Simulation summary

compound & space group & case & method & remark & result \\
\hline
stannite silver zinc tin sulfide & - & - & strained cells' levels (r²SCAN, without spin-orbit coupling) & - & electron DP constant 4.5 eV \\
Y2AuTe (yttrium gold telluride) & Cmcm, no. 63 & (010) facet & r²SCAN+rVV10 & - & surface energy γ 0.44 J m⁻² \\
Cs2PtI4 & P4/mmm & - & r²SCAN+rVV10 & - & m*_DOS,e 1.07 m_0; hole density-of-states effective mass 6.91 m_0; smallest splitting between the lowest and next conduction bands near the conduction band minimum 2.89 eV; smallest principal value of the conduction-band effective mass tensor 0.46 m_0; largest principal value of the conduction-band effective mass tensor 7.11 m_0; energy separation between the CBM and the opposite-spin conduction band edge 0.00 eV \\
SrRh6B4 (strontium rhodium boride) & P6/mmm, no. 191 & - & r²SCAN, Reuss's bound at 300 K & - & Reuss bulk modulus KR at 300 K (r2SCAN) 182.9 GPa \\
Be2GeSiAs4(102) & I-4, no. 82 & - & r²SCAN & - & surface energy γ 1.01 J m⁻² \\
Ag2Cl3 (silver chloride) & R-3c, no. 167 & - & r²SCAN+rVV10 & - & volumetric mass density 4.77 g/cc; formation energy ΔEcp relative to the most competing phases 21 meV/atom; E_coh 2.67 eV/atom; DOS at the Fermi level 0.66 per eV per atom \\
Hf3Fe8Zn intermetallic & R3m, no. 160 & - & r²SCAN & - & maximum local magnetic moment 2.44 μ_B; volume magnetization μ0M 1.07 T; modulus of the electron spin polarization P(EF) 38 %; energy of the lowest non-ferromagnetic order relative to the ferromagnetic state 25 meV per magnetic atom \\
InAl2P3 (indium aluminum phosphide) & Cmc21, no. 36 & - & r²SCAN & - & formation energy per atom -0.62 eV/atom \\
VO & Pmmn & - & Boltzmann equation in the hybrid HSE06 & without scattering by spins & ratio of largest to smallest principal lattice thermal conductivity at 300 K from the phonon Boltzmann equation at the HSE06 level 1.37; lowest principal lattice thermal conductivity (LTC) at 300 K from an HSE06 phonon BTE calculation 49.50 W/(m K); orientationally averaged κph at T = 300 K from the BTE with HSE06 force constants 58.44 W/(m K); orientation-averaged phonon thermal conductivity at 300 K for a crystallite size of 20 nm, calculated with the HSE06 hybrid functional 15.53 W/(m K) \\
RhZn6 & C2/c & - & vdW-DF-cx & - & average volume per atom 13.7 Å³ per atom \\
arsenopyrite-type RhP2 & P21/c & (100) surface & r²SCAN & - & ionization potential 5.42 eV \\
BaSc2F8 (barium scandium fluoride) & C2/m, no. 12 & - & a fit to the RPA's screening (on r²SCAN's bands) & - & screening parameter μ 1.49 Å⁻¹ \\